First-principles data

formula	space group	case	functional	closest C-N contact [Å]	C offset from the closest perfect-lattice N position (a vacancy) [Å]	C displacement from the center of the nearest Al vacancy [Å]
TiAlN2	I41/amd	C trapped at a vacancy of Al, C next to 1 N, host N displaced off the lattice sites	r²SCAN	1.25	0.60	2.0